[B2GP-PLYP-D3(BJ)//ωB97X-D3(BJ)] gas-phase dissociation Sb2 → Sb + Sb, parent molecule: diantimony (remark: not checked against measurements): bond dissociation energy at 0 K = 2.94 eV
[r2SCAN-D4//ωB97X-D3(BJ)] the gas-phase dissociative ionization e⁻ + Ir(MeCp) → Ir + MeCp⁺ + 2 e⁻ (remark: not checked against measurements; includes a large, rough spin-orbit shift; a ground state's spin is unsure): thermochemical threshold energy at 0 K = 10.84 eV
[r2SCAN+rVV10] α-In₂Se₃-structured Ga₂Se₃ single layer, ε_biaxial = +2%, homogeneous +P to −P switching, clamped cell (remark: not checked against measurements; rough): barrier out of a deeper well on the path = 25 meV per 5-atom cell
[r2SCAN+rVV10 with HSE06 band edges] ZnTe in F-43m, Ru on Zn's site (remark: spin-orbit coupling matters here, and is left out; less sure for a partly filled d or f shell): transition level above valence band (+1/0) = 0.68 eV, transition level below conduction band (+1/0) = 1.64 eV, transition level above valence band (0/-1) = 1.15 eV, transition level below conduction band (0/-1) = 1.18 eV